Simulation summary

We ran r²SCAN+rVV10 on a neutral lead interstitial in PbCl2 (space group Fm-3m) (24-atom cell) and found that its largest atomic shift in the host crystal is 1.519 Å.

We ran DFT (r2SCAN) on a neutral sulfur-on-silver antisite in RbAgZnS2 (space group Cmme) (40-atom cell) and found that its largest atomic shift in the host crystal is 0.255 Å.

When neutral interstitial boron in Ti3SiCN (space group P-3m1) (48-atom cell) is calculated with DFT (r2SCAN), the largest atomic shift in the host crystal is 0.254 Å.

When a neutral ruthenium interstitial in ZrRuI6 (space group P31m) (24-atom cell) is calculated with r²SCAN+rVV10, the largest atomic shift in the host crystal is 1.061 Å.

When neutral interstitial carbon in ilmenite CdSnO3 (space group R-3) (40-atom cell) is calculated with DFT (r2SCAN), the largest atomic shift in the host crystal is 0.958 Å.

When a neutral silicon monovacancy (site 3 of 3) in SiC (space group Imm2) (30-atom cell) is calculated with DFT (r2SCAN), the largest atomic shift in the host crystal is 0.299 Å.

When neutral interstitial hydrogen in ScCoSn4 (space group Fmmm) (24-atom cell) is calculated with DFT (r2SCAN), the largest atomic shift in the host crystal is 0.327 Å.

When a neutral selenium interstitial in LaAgSeTe (space group R-3m) (32-atom cell) is calculated with DFT (r2SCAN), the largest atomic shift in the host crystal is 1.194 Å.

We ran DFT (r2SCAN) on neutral interstitial hydrogen in SrPtGa6 (space group P4/mmm) (32-atom cell) and found that its largest atomic shift in the host crystal is 0.342 Å.

When neutral interstitial oxygen in ordered Ba0.5Sr0.5Zn (space group P4/mmm) (32-atom cell) is calculated with DFT (r2SCAN), the largest atomic shift in the host crystal is 0.185 Å.

We ran DFT (r2SCAN) on a neutral gallium interstitial in ordered GaAs0.125Sb0.875 (space group Amm2) (32-atom cell) and found that its largest atomic shift in the host crystal is 0.141 Å.

We ran DFT (r2SCAN) on neutral interstitial hydrogen in Sr2Rh3PdGe4 (space group P-4m2) (30-atom cell) and found that its largest atomic shift in the host crystal is 0.151 Å.

When a neutral carbon-on-silicon antisite (next to 1 C) in SnSi4C2Ge3 (space group Cm) (30-atom cell) is calculated with DFT (r2SCAN), the largest atomic shift in the host crystal is 0.788 Å.

We ran hybrid DFT (HSE06) on neutral interstitial hydrogen in BaAu2O2 (space group I4_1/amd) (30-atom cell) and found that its largest atomic shift in the host crystal is 0.815 Å.

When a neutral Li interstitial in MgMnO2 (space group C2/m) (32-atom cell) is calculated with DFT (r2SCAN), the largest atomic shift in the host crystal is 0.346 Å.

When a neutral silicon interstitial in ordered Ge0.875Si0.125 (space group P-4m2) (32-atom cell) is calculated with DFT (r2SCAN), the largest atomic shift in the host crystal is 0.172 Å.